Crystal, Space group, System, Functional, Remark, Work function [eV]
monoclinic zirconium ditelluride, "C2/m, No. 12", "(0 1 0) face, 11.6 Å film", optB88-vdW, -, 4.80
YSI, -, "Br substituting for S (Br_S) in a sheet, 1 in 12", PBEsol, doubtful, 4.01